Computed values

Q: What does PBE0-D3(BJ)//ωB97X-D3(BJ) give for the gas-phase dissociative electron attachment e⁻ + C5F12 → CF3CFCF2CF2CF3⁻ + F (parent molecule: perfluoropentane) (remark: not checked against measurements)?
A: The thermochemical threshold E<sub>th</sub>(0 K) is 2.14 eV.

Task: estimate the PBE0-D3(BJ)//ωB97X-D3(BJ) result for the gas-phase electron-impact dissociative ionization e + SiHF<sub>2</sub>Br → SiHF<sub>2</sub>⁺ + Br + 2e (remark: not checked against measurements).
Answer: thermochemical threshold E<sub>th</sub>(0 K) 12.65 eV

Q: What does CCSD(T)//ωB97X-D3(BJ) give for the gas-phase ion-pair formation e⁻ + BCl2(NMe3) → BCl2⁻ + NMe3⁺ + e⁻ (remark: not checked against measurements)?
A: The thermochemical threshold E<sub>th</sub>(0 K) is 7.91 eV.

Task: estimate the r²SCAN-D4//ωB97X-D3(BJ) result for the gas-phase dissociative electron attachment e⁻ + PhNHMe → Ph⁻ + NHMe (parent molecule: N-methylaniline) (remark: not checked against measurements).
Answer: thermochemical threshold E<sub>th</sub>(0 K) 3.12 eV

Q: What does PBE0-D3(BJ)//ωB97X-D3(BJ) give for the gas-phase reaction e + MoO<sub>2</sub>Cl<sub>2</sub>(OH<sub>2</sub>) → MoO<sub>2</sub>Cl(OH<sub>2</sub>) + Cl⁺ + 2e (remark: not checked against measurements)?
A: The thermochemical threshold E<sub>th</sub>(0 K) is 16.50 eV.

Task: estimate the PBE0-D3(BJ)//ωB97X-D3(BJ) result for the gas-phase dissociative ionization e⁻ + ZnH(SiMe3) → ZnH⁺ + SiMe3 + 2 e⁻ (remark: not checked against measurements).
Answer: thermochemical threshold E<sub>th</sub>(0 K) 10.68 eV

Task: estimate the B2GP-PLYP-D3(BJ)//ωB97X-D3(BJ) result for the gas-phase reaction e + Ru(C<sub>2</sub>H<sub>4</sub>)(CO) → CO⁺ + Ru(C<sub>2</sub>H<sub>4</sub>) + 2e (remark: not checked against measurements; a ground state's spin is unsure).
Answer: thermochemical threshold E<sub>th</sub>(0 K) 16.36 eV

Q: What does PBE0-D3(BJ)//ωB97X-D3(BJ) give for the loss of Cl⁻ from SbCl<sub>3</sub>(NH<sub>3</sub>) on gas-phase electron attachment to leave neutral SbCl<sub>2</sub>(NH<sub>3</sub>) (remark: not checked against measurements)?
A: The thermochemical threshold E<sub>th</sub>(0 K) is -0.07 eV.

Task: estimate the PBE0-D3(BJ)//ωB97X-D3(BJ) result for the gas-phase dissociative ionization e⁻ + AlH2(SiMe3) → AlH(SiMe3)⁺ + H + 2 e⁻ (remark: not checked against measurements).
Answer: thermochemical threshold E<sub>th</sub>(0 K) 9.35 eV

Q: What does PBE0-D3(BJ)//ωB97X-D3(BJ) give for the gas-phase ion-pair dissociation e⁻ + SnOCl2 → SnCl2⁺ + O⁻ + e⁻ (remark: not checked against measurements)?
A: The thermochemical threshold E<sub>th</sub>(0 K) is 10.66 eV.

Task: estimate the PBE0-D3(BJ)//ωB97X-D3(BJ) result for the gas-phase dissociative ionization e⁻ + Pd(allyl)H → PdH⁺ + allyl + 2 e⁻ (remark: not checked against measurements).
Answer: thermochemical threshold E<sub>th</sub>(0 K) 10.78 eV

Q: What does ωB97M-V//ωB97X-D3(BJ) give for the gas-phase dissociative ionization e⁻ + RhCp(CO)(NMe3) → RhCp(NMe3) + CO⁺ + 2 e⁻ (remark: not checked against measurements)?
A: The thermochemical threshold E<sub>th</sub>(0 K) is 16.23 eV.

Task: estimate the PBE0-D3(BJ)//ωB97X-D3(BJ) result for the gas-phase ion-pair formation e⁻ + Te(SiMe3) → Te⁻ + SiMe3⁺ + e⁻ (remark: not checked against measurements).
Answer: thermochemical threshold E<sub>th</sub>(0 K) 7.25 eV

Task: estimate the B2GP-PLYP-D3(BJ)//ωB97X-D3(BJ) result for the gas-phase ion-pair formation e⁻ + C5Me5H → C9H13⁺ (SMILES CC1=C(C)C(C)=C(C)[CH]1) + CH3⁻ + e⁻ (parent molecule: pentamethylcyclopentadiene) (remark: not checked against measurements; a ground state's spin is unsure).
Answer: thermochemical threshold E<sub>th</sub>(0 K) 9.90 eV

Q: What does PBE0-D3(BJ)//ωB97X-D3(BJ) give for the gas-phase reaction e + GaFI → GaF + I⁺ + 2e (remark: not checked against measurements)?
A: The thermochemical threshold E<sub>th</sub>(0 K) is 11.25 eV.

Q: What does B2GP-PLYP-D3(BJ)//ωB97X-D3(BJ) give for the gas-phase dissociative electron attachment e⁻ + ZrCp(NMe2)3 → Zr(NMe2)3⁻ + Cp (remark: not checked against measurements)?
A: The thermochemical threshold E<sub>th</sub>(0 K) is 4.11 eV.

Q: What does B2GP-PLYP-D3(BJ)//ωB97X-D3(BJ) give for the gas-phase reaction e + HNC → NH + C⁺ + 2e (parent molecule: hydrogen isocyanide) (remark: this method's mean absolute error is over its lab check's limit)?
A: The thermochemical threshold E<sub>th</sub>(0 K) is 20.28 eV.

Task: estimate the PBE0-D3(BJ)//ωB97X-D3(BJ) result for the gas-phase dissociative electron attachment e⁻ + MoCp(NO) → MoCp⁻ + NO (remark: not checked against measurements; a ground state's spin is unsure).
Answer: thermochemical threshold E<sub>th</sub>(0 K) 2.53 eV

Q: What does B2GP-PLYP-D3(BJ)//ωB97X-D3(BJ) give for the loss of I⁻ from SbCl<sub>2</sub>I on gas-phase electron attachment to leave neutral SbCl<sub>2</sub> (remark: not checked against measurements)?
A: The thermochemical threshold E<sub>th</sub>(0 K) is -0.74 eV.

Task: estimate the CCSD(T)//ωB97X-D3(BJ) result for the gas-phase dissociative electron attachment e⁻ + 1,3-C4F6 → CF2CFCFCF + F⁻ (parent molecule: hexafluoro-1,3-butadiene) (remark: not checked against measurements).
Answer: thermochemical threshold E<sub>th</sub>(0 K) 2.12 eV

Task: estimate the PBE0-D3(BJ)//ωB97X-D3(BJ) result for the gas-phase dissociative ionization e⁻ + SiH2(NHMe2) → SiH(NHMe2) + H⁺ + 2 e⁻ (remark: not checked against measurements).
Answer: thermochemical threshold E<sub>th</sub>(0 K) 16.81 eV

Task: estimate the r²SCAN-D4//ωB97X-D3(BJ) result for the gas-phase dissociative electron attachment e⁻ + LuMe2 → LuMe + CH3⁻ (remark: not checked against measurements).
Answer: thermochemical threshold E<sub>th</sub>(0 K) 2.45 eV

Task: estimate the ωB97M-V//ωB97X-D3(BJ) result for the gas-phase electron-impact dissociative ionization e + GaBr<sub>3</sub>(C<sub>2</sub>H<sub>4</sub>) → GaBr<sub>2</sub>(C<sub>2</sub>H<sub>4</sub>)⁺ + Br + 2e (remark: not checked against measurements).
Answer: thermochemical threshold E<sub>th</sub>(0 K) 10.38 eV

Task: estimate the r²SCAN-D4//ωB97X-D3(BJ) result for the gas-phase electron-impact dissociative ionization e + HfF<sub>3</sub> → HfF<sub>2</sub>⁺ + F + 2e (remark: not checked against measurements).
Answer: thermochemical threshold E<sub>th</sub>(0 K) 14.44 eV

Q: What does B2GP-PLYP-D3(BJ)//ωB97X-D3(BJ) give for the gas-phase ion-pair formation e⁻ + ReS → Re⁺ + S⁻ + e⁻ (remark: not checked against measurements; a ground state's spin is unsure)?
A: The thermochemical threshold E<sub>th</sub>(0 K) is 9.60 eV.

Q: What does PBE0-D3(BJ)//ωB97X-D3(BJ) give for the gas-phase dissociative ionization e⁻ + SiCl3(NEt2) → SiCl3 + NEt2⁺ (rearranged) + 2 e⁻ (remark: not checked against measurements)?
A: The thermochemical threshold E<sub>th</sub>(0 K) is 9.10 eV.

Q: What does B2GP-PLYP-D3(BJ)//ωB97X-D3(BJ) give for the gas-phase reaction e + GeH<sub>3</sub>(NiPr<sub>2</sub>) → GeH<sub>2</sub>(NiPr<sub>2</sub>) + H⁺ + 2e (remark: not checked against measurements)?
A: The thermochemical threshold E<sub>th</sub>(0 K) is 16.83 eV.

Task: estimate the PBE0-D3(BJ)//ωB97X-D3(BJ) result for the gas-phase DEA reaction TeF<sub>4</sub> + e⁻ → TeF<sub>3</sub>⁻ + F (remark: not checked against measurements).
Answer: thermochemical threshold E<sub>th</sub>(0 K) 1.30 eV

Task: estimate the PBE0-D3(BJ)//ωB97X-D3(BJ) result for the loss of H⁻ from (CF<sub>3</sub>)<sub>2</sub>CHOH on gas-phase electron attachment to leave neutral (CF<sub>3</sub>)<sub>2</sub>COH (parent molecule: hexafluoroisopropanol) (remark: not checked against measurements).
Answer: thermochemical threshold E<sub>th</sub>(0 K) 3.28 eV

Task: estimate the PBE0-D3(BJ)//ωB97X-D3(BJ) result for the gas-phase dissociative ionization e⁻ + CF3CH=CHF → CF3⁺ + CHF=CH + 2 e⁻ (parent molecule: (E)-1,3,3,3-tetrafluoropropene).
Answer: thermochemical threshold E<sub>th</sub>(0 K) 13.70 eV

Task: estimate the B2GP-PLYP-D3(BJ)//ωB97X-D3(BJ) result for the gas-phase dissociative ionization e⁻ + Ga(acac)3 → Ga(acac)2 + acac⁺ (rearranged) + 2 e⁻ (acac: acetylacetonato) (remark: not checked against measurements).
Answer: thermochemical threshold E<sub>th</sub>(0 K) 12.76 eV

Q: What does B2GP-PLYP-D3(BJ)//ωB97X-D3(BJ) give for the gas-phase dissociative electron attachment e⁻ + CHF2CF2CH2F → CHF2CFCH2F + F⁻ (parent molecule: 1,1,2,2,3-pentafluoropropane) (remark: not checked against measurements)?
A: The thermochemical threshold E<sub>th</sub>(0 K) is 1.58 eV.